Calculated properties

compound; symmetry; case; method; remark; result
ordered ZnSe0.25S0.75; P-43m; arsenic atom occupying a zinc lattice site, chemically ordered alloy; DFT (r2SCAN); -; "QTAIM charge of the As atom with the defect in the +2 charge state 0.88 e; QTAIM charge of the As atom with the defect in the +1 charge state 0.83 e; QTAIM charge of the As atom with the defect in the 0 charge state 0.58 e; QTAIM charge of the As atom with the defect in the -1 charge state 0.30 e"
HfO2; P42/nmc; Li on Hf's site; hybrid DFT (HSE06); not converged with the cell's size; "zero-phonon line for electron capture in charge state +2 5.41 eV; relaxation energy for electron capture in charge state +2 2.57 eV; peak emission energy Eem for electron capture at charge +2 (if radiative) 2.84 eV; free-to-bound emission linewidth at 300 K (electron capture in charge state +2) 1.08 eV"
beta-gallium sesquioxide; C2/m; interstitial arsenic, +5 charge state, 1 × 10²⁰ defects per cm³, excluding phonon scattering by free carriers; r2SCAN + T-matrix and Boltzmann transport; "this method missed its lab check on dopants that give free carriers; the defect's scattering is probably a little low; the longest shear waves are probably too slow"; average phonon-defect scattering rate at 1 THz due to force-constant changes only 2.2 ns⁻¹
wurtzite zinc monoxide; P63mc; interstitial nitrogen, charge state +1, 2 unpaired electrons; hybrid DFT (HSE06); from a small supercell, whose images affect the defect strongly; "on-site IFC of N (softest axis) 1.9 eV/Å²; on-site force constant of N along the intermediate principal axis 8.5 eV/Å²; on-site IFC of N (stiffest axis) 68.1 eV/Å²"